At the r²SCAN level, CaTi4Ir5 [No. 123] shows a shear modulus μ of 77.9 GPa, an elastic modulus (E) of 205 GPa, a transverse contraction ratio of 0.32, a volumetric mass density of 12.5 g cm⁻³, an inverse volume compressibility of 186 GPa and a universal elastic anisotropy (AU) of 0.10.
At the r²SCAN level, Ag3BiCd2O6 [No. 12] shows a shear modulus μ of 21.2 GPa, an elastic modulus (E) of 59.4 GPa, a transverse contraction ratio of 0.40, a volumetric mass density of 7.52 g cm⁻³, an inverse volume compressibility of 96.6 GPa and a universal elastic anisotropy (AU) of 9.1.